First-principles data

Formula, Symmetry, System, Theory, Remark, Result
YPdZnGa2, I-4m2, -, hybrid DFT (HSE06), -, theoretical energy band gap 0.00 eV
NiSiGe, "Pmn21, orthorhombic", -, DFT-PBEsol, -, ΔEf -0.25 eV atom⁻¹
TaPt2, Cmcm, +1.5% shear strain between [001] and [100], hybrid DFT (HSE06), -, theoretical energy band gap 0.00 eV
Pb3Sn2Se4Te, R3m, -, PET-OMAD-S (machine-learned potential), -, ΔEf -0.46 eV atom⁻¹
NbCoPb, F-43m, on the lattice of NbIrPb, hybrid DFT (HSE06), without LO-TO splitting, ω_max(Γ) 201 cm-1
Li2LuYSe4, "P2/m, monoclinic", -, DFT (r2SCAN), -, density ρ 5.433 g/cc; mean nearest-neighbour distance 2.819 Å; lattice parameter a 6.882 Å; b-axis lattice constant 4.021 Å; c 6.963 Å; lattice angle β of the conventional cell 109.7 degrees
Si5C, P-6m2, -, HISS, -, theoretical energy band gap 0.00 eV
MoNb3C2N2, "P3m1, trigonal", -, DFT-PBEsol, -, C33 811.2 GPa; C44 182.6 GPa; polycrystalline Poisson's ratio ν (Hill average) 0.252; polycrystalline P-wave velocity 8.428 km/s; S-wave velocity of the polycrystalline material 4.856 km/s; ΘD (elastic) 728.4 K
Ba2Ni3S5, "Cmmm, orthorhombic", -, DFT (r2SCAN), -, lowest optical phonon frequency at Γ (imaginary shown as negative) -59.32 cm-1
NaSr2AcTeSe3, Pm, -, MACE-MPA-0 (machine-learned potential), -, atomic volume 32.4 Å³/atom
Cd2ZnSeTe2, P3m1, -, DFT (r2SCAN), doubtful, c-axis κ_lat at room temperature 4.452 W/mK
TaZr3C2N2, "Cmmm, orthorhombic", -, hybrid DFT (HSE06), -, atomic volume 11.9 Å³/atom